DFT results

Q: What does r2SCAN meta-GGA give for Zn₃Be₂O₅ [#4]?
A: The atomic volume is 9 Å3/atom.

Task: estimate the r2SCAN meta-GGA result for Ti₉Mo₃Al₄ [#123].
Answer: atomic volume 16 Å3/atom

Task: estimate the r2SCAN meta-GGA result for SrCu2F6 [Pmn21].
Answer: atomic volume 14 Å3/atom

Task: estimate the r²SCAN+rVV10 result for BaGa₄C₅ [#2].
Answer: atomic volume 16 Å3/atom

Task: estimate the r²SCAN+rVV10 result for GaSnNO₄ [#7].
Answer: atomic volume 12 Å3/atom

Q: What does r2SCAN meta-GGA give for LaYGa₂O₆ [#26]?
A: The atomic volume is 11 Å3/atom.

Q: What does r2SCAN meta-GGA give for CuGaAlPN₄ [#82]?
A: The atomic volume is 10 Å3/atom.

Task: estimate the r2SCAN meta-GGA result for GaMo₃O₆ [#1].
Answer: atomic volume 15 Å3/atom

Q: What does r2SCAN meta-GGA give for Heusler Ru2TiSn [Fm-3m]?
A: The atomic volume is 15 Å3/atom.

Q: What does optB86b-vdW give for SbI₅Cl₄ [#1]?
A: The atomic volume is 36 Å3/atom.

Q: What does r2SCAN meta-GGA give for Pr₂IrPt₃ [#166]?
A: The atomic volume is 19 Å3/atom.

Q: What does r2SCAN meta-GGA give for Zr₂TaW₂C₃ [#139]?
A: The atomic volume is 13 Å3/atom.